{"compound": "Cd4 Mg1 Se5", "space_group": "R3m", "system": "(0001)-plane biaxial strain: -2.4%", "method": "HISS", "mean atomic volume [Å^3/atom]": 27}